Relaxed structures from a DFT study of the aqueous equilibrium [Sn(OH)6]²⁻ + C6H6O2 ⇌ [Sn(C6H4O2)(OH)4]²⁻ + 2 H2O; ligand, in any protonation state: catecholate

They can include metastable forms and fragments. Learned potentials proposed many of the starting structures.

A dissolved species (6 C, 8 H, 6 O and 1 Sn atoms, charge -2, singlet), relaxed in B3LYP-D4 in a continuum of water:
21
pbc="F F F"
Sn -0.895 -0.851 -1.654
O 1.007 -0.705 -0.694
C 0.962 0.032 0.429
C 2.099 0.296 1.203
C 2.01 1.07 2.371
C 0.776 1.587 2.772
C -0.374 1.333 2.007
C -0.301 0.564 0.839
O -1.378 0.303 0.077
H 3.06 -0.115 0.878
H 2.909 1.264 2.961
H 0.698 2.191 3.681
H -1.345 1.734 2.31
O -2.813 -0.637 -2.387
O -1.382 -2.599 -0.636
O -0.465 0.849 -2.775
O -0.119 -2.11 -3.094
H -3.347 -1.391 -2.096
H -1.709 -2.364 0.245
H 0.443 1.128 -2.581
H 0.166 -1.58 -3.853

A dissolved species (6 C, 10 H, 7 O and 1 Sn atoms, charge -2, singlet), relaxed in B3LYP-D4 in a continuum of water:
24
pbc="F F F"
Sn 0.525 -1.795 -0.972
O 0.051 0.271 -1.166
C -0.332 1.071 -0.158
C -1.671 1.479 -0.024
C -2.073 2.362 0.985
C -1.129 2.852 1.893
C 0.207 2.446 1.788
C 0.615 1.56 0.784
O 1.931 1.213 0.716
H -2.395 1.092 -0.746
H -3.12 2.665 1.057
H -1.426 3.544 2.685
H 0.958 2.811 2.494
O 0.07 -1.861 1.055
O -1.463 -2.165 -1.481
O 2.414 -1.165 -0.273
O 1.056 -3.801 -1.056
O 1.172 -1.699 -2.941
H 2.085 0.327 0.253
H -0.887 -1.973 1.154
H -1.587 -3.122 -1.568
H 3.025 -1.117 -1.023
H 0.961 -4.188 -0.173
H 1.016 -0.807 -3.283

A dissolved species (6 C, 8 H, 6 O and 1 Sn atoms, charge -2, singlet), relaxed in B3LYP-D4 in a continuum of water:
21
pbc="F F F"
Sn -1.385 -0.353 -1.409
O 0.713 -0.064 -1.145
C 1.045 0.139 0.142
C 2.365 0.364 0.553
C 2.669 0.574 1.908
C 1.649 0.558 2.862
C 0.32 0.332 2.466
C 0.001 0.121 1.119
O -1.257 -0.101 0.7
H 3.155 0.375 -0.204
H 3.705 0.749 2.209
H 1.877 0.723 3.919
H -0.487 0.317 3.204
O -3.403 -0.773 -1.296
O -1.158 -0.37 -3.466
O -1.128 -2.414 -1.277
O -1.728 1.698 -1.523
H -1.068 -1.286 -3.769
H -0.182 -2.608 -1.206
H -1.803 1.964 -2.452
H -3.9 0.057 -1.336

A dissolved species (6 C, 8 H, 6 O and 1 Sn atoms, charge -2, singlet), relaxed in B3LYP-D4 in a continuum of water:
21
pbc="F F F"
Sn -1.516 -0.868 0.995
O -0.806 1.031 0.323
C 0.321 0.929 -0.402
C 0.963 2.043 -0.957
C 2.142 1.893 -1.706
C 2.685 0.621 -1.904
C 2.052 -0.506 -1.355
C 0.876 -0.373 -0.607
O 0.242 -1.427 -0.066
H 0.529 3.033 -0.794
H 2.628 2.775 -2.131
H 3.603 0.497 -2.487
H 2.468 -1.507 -1.504
O -1.876 -2.826 1.54
O -3.219 0.006 1.782
O -0.468 -0.633 2.784
O -2.561 -1.18 -0.771
H -3.056 0.244 2.707
H -1.457 -3.007 2.395
H -0.05 0.241 2.792
H -3.5 -0.988 -0.633

A dissolved species with 12 outer waters (6 C, 32 H, 18 O and 1 Sn atoms, charge -2, singlet), relaxed in B3LYP-D4 in a continuum of water:
57
pbc="F F F"
Sn -0.31 -0.138 0.101
O 0.131 1.889 -0.33
C 1.232 2.033 -1.096
C 1.658 3.277 -1.573
C 2.808 3.373 -2.373
C 3.53 2.223 -2.701
C 3.108 0.968 -2.234
C 1.965 0.86 -1.435
O 1.511 -0.318 -0.972
H 1.082 4.168 -1.311
H 3.133 4.351 -2.737
H 4.426 2.293 -3.324
H 3.661 0.061 -2.489
O -0.511 -2.186 0.387
O -2.097 0.453 0.956
O 0.716 -0.138 1.901
O -1.232 -0.363 -1.755
H -2.362 -0.174 1.666
H -0.094 -2.44 1.225
H 1.022 0.748 2.197
H -2.19 -0.511 -1.642
O -4.002 -0.626 -0.722
H -3.432 -0.099 -0.11
H -3.844 -1.541 -0.41
O -0.406 -1.608 3.815
H -0.279 -1.165 4.667
H 0.03 -1.013 3.138
O 2.699 -2.052 1.935
H 2.012 -1.341 1.914
H 2.801 -2.317 0.996
O -0.243 3.802 1.522
H -0.113 3.157 0.78
H -1.127 3.546 1.873
O -0.115 -2.041 -3.518
H -0.803 -2.277 -4.158
H -0.559 -1.415 -2.878
O -0.813 1.604 -3.59
H -0.968 0.905 -2.902
H -0.063 2.113 -3.244
O -2.708 2.739 2.205
H -2.475 1.888 1.735
H -2.814 2.489 3.134
O 0.464 -3.879 -1.504
H 0.086 -3.309 -0.786
H 0.275 -3.352 -2.314
O 2.903 -2.613 -0.855
H 2.166 -3.218 -1.094
H 2.481 -1.723 -0.964
O 1.63 2.35 2.871
H 0.945 2.953 2.481
H 1.491 2.397 3.828
O -2.995 -1.432 2.886
H -2.095 -1.571 3.268
H -3.084 -2.105 2.178
O -3.045 -2.981 0.528
H -2.076 -2.752 0.429
H -3.111 -3.938 0.404
